{"compound": "beta-trisilicon tetranitride", "system": "B substitutional on Si adjacent to a C substitutional on Si (B_Si–C_Si), in its lowest form at each charge", "method": "hybrid DFT (HSE06)", "remark": "the supercell may bias an open shell's anisotropy; not checked against measurements", "lowest eigenvalue of the elastic dipole tensor in charge state +1, with the Fermi level at the VBM (positive for lattice expansion) [eV]": -33.4, "P2 (principal elastic dipole components ordered P1 ≤ P2 ≤ P3, positive = expansive), q = +1, EF = E_VBM [eV]": -15.0, "largest principal value of the elastic dipole tensor in charge state +1 with the Fermi level at the VBM (positive for lattice expansion) [eV]": -3.5}
{"compound": "hydrogen-terminated silicon (111) with one Si-H bond per top-layer atom", "system": "etch step (*Si)SiHCl2 + HCl(g) → *SiH + SiHCl3(g) (HCl breaking the last Si-Si back bond), 1.15 nm² cell", "method": "r2SCAN+rVV10", "difference in outward supercell dipole between the transition state and the starting surface (TS minus surface) [e Å]": -0.28, "net charge on the reacting Cl atom at the transition state from Hirshfeld population analysis [e]": -0.20, "net charge on the reacting H atom at the transition state from Hirshfeld population analysis [e]": -0.02, "outward dipole difference per cell, μ_final − μ_initial, between the surfaces after and before the step, with any gaseous product desorbed [e Å]": 0.16}
{"compound": "gas-phase reaction YCp3(OMe2) → YCp3 + Me2O", "method": "a collision-limit estimate on PBE0-D3(BJ)", "remark": "not checked against measurements; at the collision or kT/h limit", "maximum possible log10 k∞ at 200 °C, k∞ in s⁻¹": 13.0, "maximum possible log10 k∞ at 300 °C, k∞ in s⁻¹": 13.1}
{"compound": "monoclinic (P21/c) Hf0.5Zr0.5O2 with Y on 9.38% of the cation sites and P on 9.38% of the cation sites", "system": "stress-free, one quasi-random Hf13Zr13Y3P3O64 cell", "method": "r2SCAN+rVV10", "remark": "a more distorted form of the stress-free monoclinic phase is lower", "effective coordination of Y atoms": 6.3, "mean bond length at Y sites [angstrom]": 2.235, "effective coordination of Hf atoms": 6.1, "mean bond length at Hf sites [angstrom]": 2.104, "effective coordination of Zr atoms": 6.5, "mean bond length at Zr sites [angstrom]": 2.130}
{"compound": "bare W(110) slab", "system": "reaction AlMe2(OiPr) → AlMe(OiPr)* + Me* (AlMe2(OiPr) = isopropoxodimethylaluminium) at a full inhibitor layer of bis(dimethylamino)dimethylsilane (bound by SiMe2(NMe2)2 → SiC4H12N* + C2H6N*; 1.3 per nm²), 1.48 nm² cell", "method": "optB88-vdW//r2SCAN+rVV10", "remark": "not checked against measurements; from a constrained structure, not a true saddle; the inhibitors move aside, over an unknown barrier; the top may be a constrained point on the way into the layer", "ETS − E(separated reactants) [eV]": 1.17, "shift of the transition-state energy by the inhibitor, inhibited less uninhibited surface, each at its best site [eV]": 3.71}
{"compound": "Be/Sn co-substituted wurtzite AlN with cation-site fractions of 8.33% Be and 8.33% Sn", "system": "stress-free, one quasi-random Al40Be4Sn4N48 cell, single domain", "method": "hybrid DFT (HSE06)", "remark": "not checked against measurements", "e33 [C/m2]": 1.61, "e31 [C/m2]": -0.59, "e15 [C/m2]": -0.31, "substrate-clamped piezoelectric coefficient (e31,f) [C/m2]": -1.09}
{"compound": "V_O + N near the interface of a-Al2O3 on bixbyite In2O3(001)", "system": "0.0 Å into the bixbyite In2O3 from interface 1", "method": "TASK", "remark": "one site in one model; a metastable level in HSE06; includes a wider rearrangement of the stack; the same calculation in HSE06 missed its lab check", "position of the +2/+1 defect level above the bixbyite In2O3 valence band maximum [eV]": 1.14, "position of the +1/0 defect level above the bixbyite In2O3 valence band maximum [eV]": 0.13}
{"compound": "the gas-phase dissociation TiH3Cl → TiH2Cl + H", "method": "CCSD(T)//ωB97X-D3(BJ)", "remark": "not checked against measurements", "dissociation energy at 0 K [eV]": 2.36}
{"compound": "bare Cu(111) slab", "system": "H2O adsorbed on a full inhibitor layer of methanesulfonic acid (bound by MeSO3H → CH3SO3* + ½ H2; 5.4 per nm²), 1.48 nm² cell", "method": "rev-vdW-DF2//r2SCAN+rVV10", "remark": "r2SCAN+rVV10 missed its lab check on layers' densities and losses; includes a rearrangement of the surface", "ΔE_ads for the molecularly adsorbed state (negative = stable) [eV]": -0.32}
{"compound": "Ti(NH2)CpCl2 adsorbed on N/Ti-terminated TiN(100)", "method": "rev-vdW-DF2", "length of the longest Ti-Cl bond within the adsorbed species [angstrom]": 2.59, "r(Ti–N) within the adsorbate [angstrom]": 2.12}
{"compound": "amorphous InGaZnO4 (cooled at 270 K/ps)", "system": "In atom (bonded to 6 O; 2.77 Å from the defect) at interstitial H (charge +1; as a hydroxyl; nearest metals Ga at 2.3 Å, Ga at 2.7 Å, Zn at 2.7 Å, In at 2.8 Å and Zn at 3.0 Å)", "method": "DFT (r2SCAN)", "remark": "not checked against measurements; a learned potential made the glass; without the cell's charged background, about 0.2 eV higher per unit of positive charge; with the core hole its sign may differ", "initial-state contribution to the In 1s binding energy shift from the average over In atoms in the defect-free film [eV]": 0.54, "initial-state contribution to the In 1s binding energy shift, referenced to the same atom with no defect present [eV]": 0.44}
{"compound": "amorphous In-Ga-Zn-O (In:Ga:Zn = 3:1:2)", "system": "In atom (bonded to 5 O; 2.63 Å from the defect) at an O vacancy (charge +2; the missing O was bonded to 2 In and 1 Zn; nearest metals Zn at 2.0 Å, In at 2.3 Å, In at 2.6 Å, Ga at 3.2 Å and Zn at 3.3 Å)", "method": "HSE06 on r2SCAN geometries", "remark": "such values missed their lab check, which had only other elements; a learned potential made the glass", "¹¹⁵In nuclear quadrupole coupling constant (C_Q) [MHz]": 358}
{"compound": "(2×2)-O/Ru(0001) with 1/4 ML of O at hcp sites", "system": "reaction Pt(MeCp)Me3 → Pt(MeCp)Me2* + Me* (dissociative adsorption), 1.01 nm² cell", "method": "RPBE//r2SCAN+rVV10", "remark": "r2SCAN+rVV10 missed its lab check on barriers; a higher saddle may lie on the way", "Ea from the adsorbed state [eV]": 1.39, "saddle-point energy relative to the separated reactants [eV]": 1.74, "energy barrier of the reverse step [eV]": 0.48, "energetic span of the reaction path (largest rise from any state to a later one) [eV]": 1.74}
{"compound": "WRh3", "space_group": "P6_3/mmc", "system": "r2SCAN structure", "method": "r2SCAN + Boltzmann transport with a constant mean free path", "remark": "this method missed its lab check", "295 K Hall concentration (unsigned, from the mean Hall coefficient) [×10²² cm⁻³]": 5.47, "carrier Hall mobility normalised to a mean free path of 1 nm at 295 K [cm²/Vs]": 1.12}
{"compound": "alpha-quartz silicon(IV) oxide", "space_group": "P3_221", "system": "Zr substitutional on Si adjacent to interstitial H (Zr_Si–H_i), charge 0, spin 1/2, about C1 symmetry, nucleus: O with 1 H at 0.98 Å, 1 Si at 1.67 Å and 1 Zr at 2.19 Å, 2.19 Å from the atom with the most spin", "method": "PBEsol on HSE06 geometries", "remark": "this charge is never the stable one", "¹⁷O Fermi contact term [MHz]": -101, "A_dip(¹⁷O) (A∥ = A_iso + 2A_dip) [MHz]": -2.03, "CQ(¹⁷O) [MHz]": -6.45, "net spin within the atom's Voronoi cell [electrons]": 0.070}
{"compound": "SiClI3 on Si-terminated tetragonal WSi2(112)", "method": "r2SCAN+rVV10//rev-vdW-DF2", "remark": "the same calculation in rev-vdW-DF2 missed its lab check; an adsorbate has partly split", "binding energy to the surface (negative if bound) [eV]": -1.05, "formation energy ΔEf with respect to gaseous HCl, SiH4, HI and H2 [eV]": -3.91}